Simulation summary

According to r2SCAN, hexagonal Sc$_{10}$As$_3$Se$_3$ (#189) has a largest local moment of 0.27 Bohr magnetons, a magnetic polarization J of 0.00 T, an absolute value of the spin polarization at E$_F$ of 0.00 % and a min(E$_{non}$-FM) − E$_{FM}$ of -16 meV per magnetic atom.